Relaxed structures from a DFT study of these cases:
- H2 adsorbed on a full inhibitor layer of CF3COOH (bound by CF3COOH + OH* → C2O2F3* + H2O; 3.4 per nm²) on amorphous SiO2 with 4.1 OH per nm²
- the reaction C2F3O2* + H2 → CF3COOH + H* at a full inhibitor layer of CF3COOH (bound by CF3COOH + OH* → C2O2F3* + H2O; 3.4 per nm²) on amorphous SiO2 with 4.1 OH per nm²

They can include metastable forms and reference structures, such as a clean host or a free molecule. Learned potentials proposed many of the starting structures, and made any amorphous part.

A slab (C10F15H9O65Si29), relaxed in r2SCAN+rVV10 with the first 34 atoms held:
128
Lattice="12.0481 0 0 -0.1842 12.0409 0 0 0 30" pbc="T T F"
H 6.495 8.504 6
H 1.397 2.37 6.221
H 5.891 4.253 6.189
H 11.44 11.547 6.235
O 0.269 11.591 6.618
O 0.771 2.226 6.933
O 8.161 3.645 7.092
H 10.633 4.226 7.212
Si 6.606 3.958 7.436
Si 6.571 8.685 7.449
Si 0.771 0.764 7.654
O 7.192 10.182 7.744
H 2.94 4.14 7.884
Si 9.444 3.98 8.027
O 5.941 2.668 8.148
O 7.549 7.546 8.092
O 5.076 8.57 8.086
O 2.237 0.405 8.21
O 6.488 5.182 8.481
O 9.145 0.083 8.704
O 11.695 0.874 8.784
O 9.067 5.368 8.81
O 3.884 10.753 8.875
O 9.703 2.679 8.951
Si 7.654 6.183 8.968
Si 7.948 10.878 9.001
Si 3.326 0.06 9.346
Si 10.2 1.178 9.301
Si 4.285 9.267 9.312
O 8.806 9.659 9.647
O 2.968 8.441 9.835
O 6.863 11.426 10.101
O 5.329 9.28 10.562
O 2.308 11.819 10.685
Si 3.008 4.298 9.326
O 3.005 5.893 9.46
O 4.471 1.164 9.658
Si 5.352 2.518 9.656
O 4.378 3.751 9.987
O 1.8 3.579 10.134
O 7.317 6.452 10.518
Si 2.842 7.021 10.574
O 6.534 2.626 10.773
O 10.339 1.115 10.908
Si 9.191 9.484 11.219
O 1.401 6.77 11.283
O 10.667 10.027 11.498
O 11.741 3.297 11.555
O 4.128 7.031 11.577
Si 1.317 3.312 11.661
O 9.02 7.969 11.734
Si 7.103 11.495 11.711
O 9.033 3.19 11.756
Si 10.457 2.394 11.908
Si 4.977 8.387 11.922
Si 7.596 2.46 11.975
Si 7.687 7.076 11.95
Si 2.004 0.286 12.137
O 7.93 0.881 12.083
O 8.162 10.361 12.095
O 1.962 1.919 12.208
O 0.316 11.809 12.32
O 6.416 7.926 12.51
O 1.751 4.571 12.614
O 5.863 11.322 12.744
Si 1.215 6.105 12.764
Si 11.4 10.632 12.803
O 4.025 9.236 12.907
O 8.049 5.909 13.001
O 2.769 11.586 13.215
O 10.724 1.875 13.412
O 11.754 6.039 13.402
O 0.164 9.378 13.41
O 7.047 2.85 13.461
O 1.926 7.251 13.679
O 10.336 11.316 13.845
Si 3.352 10.272 13.963
Si 10.231 0.751 14.439
F 4.583 5.635 14.396
Si 1.125 8.494 14.37
Si 5.864 11.4 14.38
Si 8.59 5.59 14.475
O 9.212 4.108 14.561
Si 7.335 1.958 14.79
O 6.153 0.875 14.883
O 8.718 1.121 14.861
Si 11.321 6.463 14.918
O 2.258 9.511 14.887
O 7.192 10.543 14.887
O 9.725 6.632 14.97
O 4.523 10.76 14.951
O 1.082 0.468 15.22
F 9.329 9.185 15.292
O 0.093 7.772 15.413
H 9.518 3.835 15.451
O 1.785 5.023 15.532
O 7.256 5.636 15.468
C 6.354 6.617 15.545
O 6.576 7.788 15.478
C 4.918 6.051 15.632
O 11.017 0.839 15.902
O 11.645 5.252 16.028
F 4.067 6.996 16.01
C 0.237 0.486 16.071
O 7.112 2.834 16.178
C 0.84 4.818 16.238
C 7.402 10.289 16.182
C 8.771 9.619 16.418
F 4.826 5.016 16.464
F 9.594 10.543 16.952
C 7.906 3.249 17.144
O 9.102 3.383 17.097
O 6.689 10.592 17.091
F 8.676 8.61 17.277
C 0.546 0.001 17.506
F 0.077 2.956 17.475
C 0.924 3.998 17.541
F 0.457 10.701 17.463
F 2.151 3.539 17.726
F 1.712 0.491 17.916
H 7.994 0.537 18.296
F 11.651 0.327 18.383
H 8.656 0.872 18.355
C 7.124 3.653 18.419
F 6.937 4.984 18.391
F 5.94 3.058 18.497
F 0.575 4.755 18.583
F 7.837 3.356 19.499

A slab (C10F15H9O65Si29), relaxed in r2SCAN+rVV10 with the first 34 atoms held:
128
Lattice="12.0481 0 0 -0.1842 12.0409 0 0 0 30" pbc="T T F"
H 6.495 8.504 6
H 1.397 2.37 6.221
H 5.891 4.253 6.189
H 11.44 11.547 6.235
O 0.269 11.591 6.618
O 0.771 2.226 6.933
O 8.161 3.645 7.092
H 10.633 4.226 7.212
Si 6.606 3.958 7.436
Si 6.571 8.685 7.449
Si 0.771 0.764 7.654
O 7.192 10.182 7.744
H 2.94 4.14 7.884
Si 9.444 3.98 8.027
O 5.941 2.668 8.148
O 7.549 7.546 8.092
O 5.076 8.57 8.086
O 2.237 0.405 8.21
O 6.488 5.182 8.481
O 9.145 0.083 8.704
O 11.695 0.874 8.784
O 9.067 5.368 8.81
O 3.884 10.753 8.875
O 9.703 2.679 8.951
Si 7.654 6.183 8.968
Si 7.948 10.878 9.001
Si 3.326 0.06 9.346
Si 10.2 1.178 9.301
Si 4.285 9.267 9.312
O 8.806 9.659 9.647
O 2.968 8.441 9.835
O 6.863 11.426 10.101
O 5.329 9.28 10.562
O 2.308 11.819 10.685
Si 3.008 4.306 9.332
O 2.999 5.9 9.477
O 4.468 1.167 9.661
Si 5.354 2.52 9.662
O 4.381 3.756 9.983
O 1.805 3.596 10.155
O 7.318 6.462 10.516
Si 2.84 7.028 10.594
O 6.52 2.624 10.8
O 10.352 1.113 10.9
Si 9.203 9.485 11.213
O 1.41 6.775 11.326
O 10.688 10.03 11.458
O 11.745 3.309 11.568
O 4.129 7.044 11.592
O 9.037 3.198 11.717
Si 1.32 3.332 11.682
O 9.03 7.972 11.733
Si 7.118 11.498 11.711
Si 10.455 2.401 11.888
Si 4.986 8.396 11.927
Si 7.612 2.46 11.981
Si 7.695 7.078 11.951
Si 2.012 0.301 12.132
O 7.952 0.882 12.072
O 8.178 10.364 12.09
O 1.968 1.931 12.217
O 0.323 11.839 12.362
O 6.425 7.932 12.515
O 1.759 4.574 12.653
Si 1.233 6.112 12.814
Si 11.42 10.616 12.771
O 5.886 11.333 12.754
O 4.035 9.268 12.899
O 8.064 5.903 12.988
O 2.77 11.629 13.237
O 0.241 9.373 13.314
O 10.693 1.833 13.368
O 7.132 2.837 13.494
O 11.79 6.044 13.487
O 1.961 7.253 13.722
O 10.332 11.255 13.812
Si 3.374 10.303 13.96
Si 10.275 0.699 14.407
Si 1.155 8.526 14.353
Si 5.898 11.411 14.392
O 9.297 4.132 14.521
Si 8.632 5.598 14.458
F 4.596 5.683 14.541
Si 7.422 1.938 14.823
O 6.212 0.881 14.902
O 8.782 1.053 14.903
O 9.72 6.69 14.942
O 2.272 9.553 14.88
O 7.21 10.533 14.903
O 4.54 10.793 14.95
Si 11.321 6.548 14.971
H 9.884 3.899 15.258
O 7.291 5.597 15.442
O 0.076 7.892 15.394
F 9.372 9.222 15.449
O 0.056 2.873 15.603
C 6.449 6.619 15.606
O 6.734 7.779 15.576
O 11.329 0.757 15.692
C 4.993 6.12 15.752
O 1.784 5.336 15.94
C 0.127 1.738 15.973
F 4.2 7.115 16.126
F 1.897 0.195 16.18
O 7.248 2.825 16.206
O 11.599 5.476 16.211
C 7.405 10.35 16.215
C 8.799 9.769 16.514
F 4.89 5.117 16.619
C 0.802 5.208 16.609
C 1.288 1.199 16.838
F 9.583 10.794 16.918
F 2.181 2.15 17.07
O 9.316 3.101 17.078
C 8.12 3.155 17.149
O 6.657 10.668 17.089
F 8.749 8.876 17.494
F 0.835 0.725 17.999
C 0.829 4.813 18.102
F 0.069 3.74 18.347
F 7.306 5.048 18.283
C 7.415 3.713 18.411
F 2.069 4.566 18.495
H 7.761 0.495 18.554
F 6.2 3.204 18.579
H 8.373 0.85 18.782
F 0.346 5.837 18.822
F 8.149 3.46 19.488

A slab (C10F15H7O65Si29), relaxed in r2SCAN+rVV10 with the first 34 atoms held:
126
Lattice="12.0481 0 0 -0.1842 12.0409 0 0 0 30" pbc="T T F"
H 6.495 8.504 6
H 1.397 2.37 6.221
H 5.891 4.253 6.189
H 11.44 11.547 6.235
O 0.269 11.591 6.618
O 0.771 2.226 6.933
O 8.161 3.645 7.092
H 10.633 4.226 7.212
Si 6.606 3.958 7.436
Si 6.571 8.685 7.449
Si 0.771 0.764 7.654
O 7.192 10.182 7.744
H 2.94 4.14 7.884
Si 9.444 3.98 8.027
O 5.941 2.668 8.148
O 7.549 7.546 8.092
O 5.076 8.57 8.086
O 2.237 0.405 8.21
O 6.488 5.182 8.481
O 9.145 0.083 8.704
O 11.695 0.874 8.784
O 9.067 5.368 8.81
O 3.884 10.753 8.875
O 9.703 2.679 8.951
Si 7.654 6.183 8.968
Si 7.948 10.878 9.001
Si 3.326 0.06 9.346
Si 10.2 1.178 9.301
Si 4.285 9.267 9.312
O 8.806 9.659 9.647
O 2.968 8.441 9.835
O 6.863 11.426 10.101
O 5.329 9.28 10.562
O 2.308 11.819 10.685
Si 3.007 4.301 9.327
O 3.009 5.896 9.457
O 4.471 1.164 9.658
Si 5.35 2.519 9.655
O 4.376 3.75 9.987
O 1.798 3.59 10.139
O 7.32 6.451 10.52
Si 2.843 7.021 10.575
O 6.535 2.632 10.767
O 10.337 1.113 10.909
Si 9.199 9.484 11.216
O 1.402 6.767 11.282
O 10.68 10.021 11.486
O 11.742 3.294 11.559
O 4.13 7.031 11.577
O 9.035 3.192 11.749
Si 1.318 3.317 11.666
O 9.021 7.97 11.734
Si 7.109 11.492 11.711
Si 10.456 2.394 11.909
Si 4.976 8.389 11.921
Si 7.597 2.467 11.968
Si 7.686 7.078 11.952
Si 2.007 0.29 12.138
O 7.918 0.886 12.085
O 8.18 10.37 12.093
O 1.968 1.923 12.206
O 0.318 11.815 12.321
O 6.416 7.931 12.51
O 1.743 4.575 12.624
O 5.877 11.29 12.747
Si 1.212 6.112 12.767
Si 11.401 10.635 12.794
O 4.017 9.236 12.902
O 8.044 5.919 13.014
O 2.776 11.592 13.216
O 10.712 1.877 13.415
O 11.749 6.056 13.403
O 0.165 9.386 13.41
O 7.053 2.87 13.451
O 1.926 7.262 13.675
O 10.323 11.314 13.826
Si 3.356 10.275 13.961
Si 10.218 0.745 14.433
Si 1.127 8.504 14.37
Si 5.873 11.393 14.381
F 4.597 5.629 14.45
Si 8.585 5.62 14.493
O 9.208 4.139 14.591
O 6.138 0.882 14.84
Si 7.323 1.962 14.771
O 8.705 1.122 14.858
Si 11.314 6.486 14.917
O 2.258 9.523 14.888
O 7.204 10.558 14.929
O 4.532 10.749 14.95
O 9.72 6.678 14.965
O 1.078 0.568 15.185
O 0.096 7.786 15.415
H 9.501 3.855 15.481
O 1.774 5.074 15.538
O 7.257 5.675 15.493
O 6.591 7.832 15.504
F 9.375 9.282 15.539
C 6.361 6.663 15.571
C 4.924 6.1 15.668
O 11.003 0.801 15.897
C 0.242 0.507 16.042
O 11.63 5.267 16.024
F 4.069 7.059 15.999
O 7.083 2.833 16.159
C 0.827 4.838 16.231
C 7.385 10.423 16.247
F 4.831 5.104 16.546
C 8.713 9.725 16.605
C 7.869 3.208 17.148
O 9.067 3.324 17.118
O 6.663 10.842 17.103
F 9.494 10.626 17.229
F 0.065 2.941 17.415
F 8.507 8.71 17.441
F 0.42 10.669 17.368
C 0.912 3.981 17.509
C 0.397 12.013 17.451
F 2.139 3.516 17.679
F 1.784 0.392 17.828
F 11.738 0.32 18.372
F 5.852 3.072 18.433
C 7.079 3.576 18.428
F 6.997 4.915 18.5
F 0.565 4.706 18.574
F 7.736 3.137 19.497

A slab (C8F12H8O63Si29), relaxed in r2SCAN+rVV10 with the first 34 atoms held:
120
Lattice="12.0481 0 0 -0.1842 12.0409 0 0 0 30" pbc="T T F"
H 6.495 8.504 6
H 1.397 2.37 6.221
H 5.891 4.253 6.189
H 11.44 11.547 6.235
O 0.269 11.591 6.618
O 0.771 2.226 6.933
O 8.161 3.645 7.092
H 10.633 4.226 7.212
Si 6.606 3.958 7.436
Si 6.571 8.685 7.449
Si 0.771 0.764 7.654
O 7.192 10.182 7.744
H 2.94 4.14 7.884
Si 9.444 3.98 8.027
O 5.941 2.668 8.148
O 7.549 7.546 8.092
O 5.076 8.57 8.086
O 2.237 0.405 8.21
O 6.488 5.182 8.481
O 9.145 0.083 8.704
O 11.695 0.874 8.784
O 9.067 5.368 8.81
O 3.884 10.753 8.875
O 9.703 2.679 8.951
Si 7.654 6.183 8.968
Si 7.948 10.878 9.001
Si 3.326 0.06 9.346
Si 10.2 1.178 9.301
Si 4.285 9.267 9.312
O 8.806 9.659 9.647
O 2.968 8.441 9.835
O 6.863 11.426 10.101
O 5.329 9.28 10.562
O 2.308 11.819 10.685
Si 3.009 4.3 9.325
O 3.009 5.895 9.459
O 4.469 1.165 9.66
Si 5.352 2.519 9.656
O 4.378 3.751 9.986
O 1.801 3.583 10.133
O 7.317 6.458 10.519
Si 2.843 7.021 10.575
O 6.533 2.632 10.77
O 10.338 1.109 10.906
Si 9.195 9.491 11.22
O 1.402 6.77 11.282
O 11.738 3.294 11.54
O 10.67 10.04 11.503
O 4.128 7.034 11.579
O 9.034 3.193 11.737
Si 1.309 3.317 11.656
O 9.02 7.975 11.735
Si 7.105 11.497 11.71
Si 10.453 2.391 11.906
Si 4.976 8.39 11.921
Si 7.599 2.467 11.969
Si 7.686 7.082 11.953
Si 2.004 0.29 12.134
O 7.917 0.887 12.083
O 8.165 10.366 12.094
O 1.959 1.922 12.206
O 0.323 11.816 12.369
O 6.413 7.931 12.519
O 1.743 4.571 12.617
O 5.861 11.304 12.736
Si 1.214 6.109 12.764
Si 11.384 10.639 12.825
O 4.011 9.247 12.891
O 8.045 5.919 13.009
O 2.758 11.612 13.245
O 10.716 1.879 13.402
O 11.753 6.048 13.402
O 0.157 9.375 13.409
O 7.061 2.869 13.454
O 1.929 7.254 13.678
O 10.331 11.324 13.864
Si 3.356 10.277 13.959
F 4.622 5.731 14.438
Si 1.124 8.496 14.366
Si 5.872 11.405 14.37
Si 10.282 0.776 14.498
Si 8.584 5.617 14.488
O 9.201 4.134 14.589
O 6.15 0.889 14.841
Si 7.347 1.961 14.775
O 8.728 1.131 14.875
Si 11.316 6.474 14.916
O 2.253 9.523 14.881
O 7.202 10.559 14.894
O 4.532 10.757 14.945
O 9.723 6.669 14.957
O 0.101 7.772 15.417
F 9.346 9.217 15.443
H 9.508 3.854 15.474
O 7.257 5.683 15.486
O 1.759 5.021 15.569
C 6.389 6.688 15.63
H 11.095 0.924 15.7
C 4.939 6.152 15.676
O 6.651 7.852 15.665
O 11.61 5.245 16.016
F 4.096 7.114 16.028
O 7.087 2.84 16.16
C 0.791 4.775 16.228
C 7.458 10.484 16.203
F 4.813 5.126 16.517
C 8.824 9.834 16.495
F 9.676 10.821 16.858
C 7.872 3.217 17.147
O 9.072 3.322 17.124
O 6.779 10.924 17.082
F 0.069 2.75 17.196
C 0.816 3.835 17.452
F 8.737 8.977 17.506
F 2.056 3.447 17.713
F 5.852 3.102 18.43
C 7.079 3.608 18.418
F 0.315 4.449 18.526
F 6.993 4.948 18.466
F 7.733 3.19 19.498
